Calculated properties

Crystal  Space group  Functional  Bulk modulus [GPa]
InGaAl4P2Bi4  Cm  PET-OMat-S (machine-learned potential)  46
CaWF6  P312  PET-MAD-S 1.6 (machine-learned potential)  33
chalcopyrite MgSnAs2  I-42d  PET-OMAD-S (machine-learned potential)  49
ZnCu7  Fm-3m  DFT-PBEsol  160
FeGaSi  F-43m  PET-OMat-S (machine-learned potential)  128
Hg3Zn2Se2Te3  Imm2  SevenNet-0 (machine-learned potential)  40
RbVSe2  I-4m2  DFT-r2SCAN  33
Ta2NbAsP2  Cc  PET-MAD-S 1.6 (machine-learned potential)  169
Sr2In2Al2Te5Se3  P1  PET-MAD-S 1.6 (machine-learned potential)  26
IrRhP2S2  P21  MACE-MPA-0 (machine-learned potential)  172
NbVMo2Se8  Pmm2  rVV10  47
LaRh2NiB  P4/mmm  DFT-PBEsol  175
Sb2SSeTe  P21/m  MACE-MPA-0+D3(BJ) (machine-learned potential)  26
AuCu6Ge  P-6m2  DFT-PBEsol  159
Ba2AsCl  P4/mmm  DFT-PBEsol  34
Mg2AgInSe4  I-42m  DFT-PBEsol  50